PBEsol gives substitutional Si on the Ge site (SiGe) (5-fold site) in Pd4La3Ge4 in C2/m (1 in 12) a substitutional energy of -0.25 eV.